compound  space group  functional  remark  ratio of bulk modulus to shear modulus  v_l [km/s]  transverse speed of sound [km/s]  Debye velocity [km/s]  Debye temp. [K]  minimum lattice thermal conductivity [W/mK]
Sr7Ni  #15  r²SCAN  metallic, and in good metals electrons carry most of the heat  1.63  2.91  1.69  1.87  152  0.26
In12GeBi3  P4/mmm  r²SCAN  metallic, and in good metals electrons carry most of the heat  8.05  2.50  0.82  0.93  92  0.25
K2Ti(OH)6  R-3  r2SCAN+rVV10  -  2.79  4.28  2.11  2.37  316  0.95
Ca3Ni8Pd  #166  r²SCAN  metallic, and in good metals electrons carry most of the heat  2.23  5.28  2.79  3.12  380  1.0
Ti4MnFe  P4/mmm  r²SCAN  metallic, and in good metals electrons carry most of the heat  1.92  6.21  3.44  3.83  465  1.2
BiF3  #62  r²SCAN  -  1.84  3.66  2.05  2.28  283  0.75
NiPtTaO6  P42nm  r2SCAN+U  metallic, and in good metals electrons carry most of the heat  2.60  5.91  2.98  3.34  447  1.3
La3Ni4  #71  r²SCAN  metallic, and in good metals electrons carry most of the heat  4.38  3.32  1.39  1.57  169  0.44
Hf2MnPt9  #123  r²SCAN  metallic, and in good metals electrons carry most of the heat  2.41  4.42  2.29  2.56  304  0.80
Ti5WZn4  P4/mmm  r²SCAN  metallic, and in good metals electrons carry most of the heat  2.11  5.33  2.87  3.21  382  0.99
VAlB4  P6/mmm  r²SCAN  metallic, and in good metals electrons carry most of the heat  1.21  10.7  6.68  7.35  1087  3.3
SrRhGe2  Cmcm  r²SCAN  metallic, and in good metals electrons carry most of the heat  2.82  4.36  2.14  2.40  259  0.63
Ni(H2PO4)2·2H2O  P21/c  r2SCAN+U+rVV10  -  1.87  6.02  3.36  3.74  544  1.7
Y12Ni5Sn  Immm  r²SCAN  metallic, and in good metals electrons carry most of the heat  2.23  4.16  2.20  2.46  251  0.56
Hf3GeN2  P63/mmc  r²SCAN  metallic, and in good metals electrons carry most of the heat  1.85  5.31  2.97  3.31  410  1.1
YMnF7  P21/c  r2SCAN+U  -  1.58  5.40  3.17  3.51  444  1.2